Calculated properties

LDA run on AlN (wurtzite), Ca content 16.7% and Zr content 16.7% of cation sites, 0 GPa, one Al₃₂Ca₈Zr₈N₄₈ quasirandom supercell, spatially uniform +P to −P switching through P6_3/mmc (remark: not checked against measurements) finished: activation barrier for ferroelectric switching = 118.3 meV per formula unit, E_reversed − E_initial (dopants fixed in place) = -17.6 meV per formula unit, switched charge density along c divided by two (P_s) = 110.6 μC/cm²
r2SCAN run on β1-Cu3Al (space group Fm-3m) (remark: not checked against measurements; the lattice has imaginary phonons at 295 K in one or more functionals) finished: ballistic conductance per unit area across the (001) plane = 1.03 ×10¹⁵ S/m², ballistic conductance per unit area across the (110) plane = 1.02 ×10¹⁵ S/m², ballistic conductance per unit area across the (111) plane = 1.08 ×10¹⁵ S/m², average Sharvin conductance per unit area over all plane orientations = 1.05 ×10¹⁵ S/m²
r²SCAN+rVV10 run on Ta(NMe2)5 adsorbed on bare α-Al2O3(0001), molecular adsorbate, areal density 0.73 nm⁻² (remark: not checked against measurements; partly dissociated, with a bond stretched by over 18%; at best metastable, as a reacted form is lower in r2SCAN+rVV10) finished: adsorption energy, negative when adsorption is favourable = -2.76 eV
HSE06 on r²SCAN geometries run on amorphous InGaZnO₄ quenched at 3 K/ps, H atom (of a hydroxyl; nearest O at 0.984 and 1.66 Å; its O has Zn at 1.95 Å (which has 4 O), In at 2.17 Å (4 O)) at interstitial H (charge -1; as a hydroxyl; nearest metals Ga at 2.5 Å, Zn at 2.5 Å, In at 2.6 Å, In at 2.6 Å and Zn at 3.3 Å) (remark: such values missed their lab check, which had only other elements; a learned potential made the glass; it may ionize in a larger cell; metals trap two of the electrons, and in HSE06 such forms are almost never as stable as charge +1) finished: electric quadrupole coupling constant C_Q of the ²H nucleus = 0.230 MHz, quadrupolar asymmetry parameter η_Q = 0.04
HISS + transition-state theory with a kT/h prefactor run on regular In-O bond near the a-HfO₂/a-In₂O₃ interface, 1.1 Å into the amorphous In2O3 from interface 2, total charge 0, reaction: In-O + H2 → In-H + H-O (remark: one path at one site in one model; an end point may not be fully relaxed; not checked against measurements) finished: log10(k_reverse [s⁻¹]) at 125 °C, incl. ZPE = 5.4, log10(k_reverse [s⁻¹]) at 400 °C, incl. ZPE = 8.7
r²SCAN on HSE06 geometries run on Si, substitutional Ta dopant, charge -1, spin 1, about Td symmetry, nucleus: Ta with 4 Si at 2.49 Å, part of the defect and with the most spin (remark: transition-metal guests' couplings missed their lab check; the orbital term is left out, and may be large; the isotropic part lacks core polarization; in a test radical the isotropic part was over 25% off the all-electron value) finished: A_dip(¹⁸¹Ta) (A∥ = A_iso + 2A_dip) = 0.00 MHz
scalar-relativistic MP2 run on pair of neutral Ca and Zr atoms in vacuum, lowest electronic state found, unrestricted calculation (remark: less sure, as one determinant describes the pair poorly; unlike r2SCAN's) finished: N_α − N_β at R = 2.2 Å = 0.00
r2SCAN run on Ti on Ga's site with added H near the interface of amorphous Al2O3 on amorphous InGa3Zn2O8, 2.2 Å into the amorphous InGa3Zn2O8 from interface 1 (remark: one site in one model; this method missed its lab check) finished: bond length O-H (q = +2) = 0.993 angstrom, harmonic O-H stretch wavenumber, charge state +2 = 3212 cm-1, fundamental O-H stretch frequency (anharmonic), charge state +2 = 2904 cm-1, harmonic O-D stretch wavenumber at charge state +2 = 2338 cm-1, anharmonic fundamental O–²H stretch wavenumber, charge state +2 = 2176 cm-1
LAK on r²SCAN geometries run on In-Ga-Zn oxide (amorphous, 2:2:1 metal atomic ratio), Zn atom (bonded to 4 O at 1.92 to 2.01 Å), pristine structure from quench run 7 (remark: such values missed their lab check; a learned potential made the glass; the sign means little, as η is near 1) finished: electric quadrupole interaction constant C_Q(⁶⁷Zn) = -20.0 MHz
r²SCAN+rVV10 run on clean TiN(100) surface, surface Ti atom (bonded to 5 N, and to C of the adsorbate; level with the adsorbate-free surface's top heavy atom; one of 2 alike) beside intact adsorbed hexafluorobutadiene, surface coverage 0.86 nm⁻² (remark: partly dissociated, with a bond stretched by over 18%; at best metastable, as a reacted form is lower) finished: shortest Ti-N bond distance = 2.10 angstrom, maximum Ti–N bond length = 2.14 angstrom, interatomic distance of the Ti-C bond (substrate to adsorbate) = 2.26 angstrom
r2SCAN run on excess Ga atom in non-crystalline AlN, +3 charge state, Fermi level at the middle of the gap, averaged over supercells using the most stable site in each (remark: not checked against measurements; a learned potential made the glass) finished: solution energy with bulk gallium as the reference state = 2.38 eV, insertion energy relative to an isolated Ga atom = -0.46 eV
PBEsol run on Al (space group Fm3̄m), hafnium replacing aluminum at the pure edge (1/2)⟨110⟩ dislocation, b = 1/2⟨110⟩, ξ ∥ ⟨112⟩, (111) glide plane, defect repeated periodically every 9.8 Å along the line finished: nearest-neighbor distance of Hf in the bulk = 2.86 angstrom, Lowdin charge of Hf, bulk = -0.02 e